a (0001)-cut slab of B4 (wurtzite, P63mc) GaN with 6 cationic layers and vacuum on both sides (2×2 slab, F⁻ on the positive side and H⁺ on the negative side, each at a coverage of 4 per 35 Å²) was studied in r2SCAN+rVV10 (remark: not checked against measurements; the relaxation didn't fully converge), where its average Bader charge on the cations of cation plane 1, counting from the surface with positive polarization charge equals 1.84 e, its average Bader charge on the cations of cation plane 2, counting from the surface with positive polarization charge equals 1.62 e, its average Bader charge on the cations of cation plane 3, counting from the surface with positive polarization charge equals 1.62 e, its average Bader charge on the cations of cation plane 4, counting from the surface with positive polarization charge equals 1.62 e, its average Bader charge on the cations of cation plane 5, counting from the surface with positive polarization charge equals 1.61 e and its average Bader charge on the cations of cation plane 6, counting from the surface with positive polarization charge equals 1.62 e.